{"formula": "Cu2CdSiTe2Se2", "sg": "Fmm2", "case": "fluorine incorporated on the selenium sublattice, in the growth that favours it most", "xc": "r²SCAN+rVV10 with HSE06 band edges", "formation energy in the +1 charge state with the Fermi level at the valence band maximum [eV]": 1.16, "formation energy in the 0 charge state with the Fermi level at the valence band maximum [eV]": 2.33, "formation energy in the -1 charge state with the Fermi level at the valence band maximum [eV]": 3.52}
{"formula": "Pb0.745Zn0.255S", "sg": "Fm-3m", "case": "disordered solid solution", "xc": "r²SCAN+rVV10", "remark": "The cell didn't keep the structure that is given, since its atoms moved up to 0.9 Å from their sites, so its values are those of a distorted form", "⟨Pb–S⟩ bond length [Å]": 3.00, "⟨Zn–S⟩ bond length [Å]": 2.80}
{"formula": "CaY2Se2S2(001) surface", "sg": "P2/m", "case": "terminated by half a plane of Ca over Se", "xc": "r²SCAN+rVV10", "displacement of surface calcium atoms away from the middle of the slab [Å]": -0.39}
{"formula": "Be2Sn2As3P", "sg": "C2", "case": "aluminum incorporated on the beryllium sublattice, in the growth that favours it most", "xc": "r²SCAN with HSE06 band edges", "formation energy ΔE_f with the Fermi level at the center of the bandgap [eV]": 0.49}
{"formula": "beta-Si3N4", "sg": "P63/m", "case": "C on Si's site next to a vacancy of N", "xc": "HSE06", "remark": "C_Si–v_N can rearrange into a lower defect", "net spin moment at charge +3 [μ_B]": 0, "net spin moment at charge +1 [μ_B]": 0, "net spin moment at charge 0 [μ_B]": 1, "net spin moment at charge -1 [μ_B]": 0, "net spin moment at charge -2 [μ_B]": 1}
{"formula": "ZrSnBi", "sg": "P4/nmm", "case": "(001) surface, ending in Bi over Zr", "xc": "r²SCAN+rVV10", "displacement of surface bismuth atoms away from the middle of the slab [Å]": -0.14}
{"formula": "sapphire (Al2O3)", "case": "defect pair of interstitial hydrogen and zirconium incorporated on the aluminum sublattice", "xc": "r²SCAN", "binding energy of the complex for (Zr_Al–H_i)^{••} formed from Zr_Al^{•} + H_i^{•} (energy released on pairing) [eV]": -0.29, "binding energy of the complex for (Zr_Al–H_i)^{×} formed from Zr_Al^{•} + H_i′ (energy released on pairing) [eV]": 2.26, "binding energy of the complex for (Zr_Al–H_i)′ formed from Zr_Al^{×} + H_i′ (energy released on pairing) [eV]": 1.42, "binding energy of the complex for (Zr_Al–H_i)′′ formed from Zr_Al′ + H_i′ (energy released on pairing) [eV]": 0.78}
{"formula": "WMoSe2S2", "sg": "P-6m2", "case": "sulfur on the selenium site, in the growth that favours it most", "xc": "r²SCAN+rVV10 with HSE06 band edges", "formation energy in the 0 charge state with the Fermi level at the valence band maximum [eV]": -0.08}
{"formula": "ω-Zr", "sg": "P6/mmm", "case": "(0001) surface, ending in half a plane of Zr over 2 Zr", "xc": "r²SCAN", "surface energy σ [J/m²]": 2.0, "expt.": "Zr (α (hcp), P63/mmc): mean surface energy = 1.9 J/m²"}
{"formula": "monoclinic HfO2", "sg": "P21/c", "case": "F on O's site next to La on Hf's site", "xc": "HSE06", "remark": "the host may rearrange around F_O–La_Hf(+2); the host may rearrange around La_Hf(+1)", "binding energy of the complex for (F_O–La_Hf)^{••} formed from F_O^{•} + La_Hf^{•} (energy released on pairing) [eV]": 0.20}
{"formula": "Zn2SiO4", "sg": "I-42m", "case": "(301) surface, ending in O (out of ZnO) over half a plane of O, Zn (out of ZnO) and Si", "xc": "r²SCAN", "displacement of surface oxygen atoms away from the middle of the slab [Å]": 0.03}
{"formula": "Tl3Ni2F7", "sg": "Cmmm", "xc": "r²SCAN+U+rVV10", "hull distance [meV/atom]": 7, "D_calc [g/cc]": 8.02, "ΔH_f (incl. SOC) [eV/atom]": -2.072}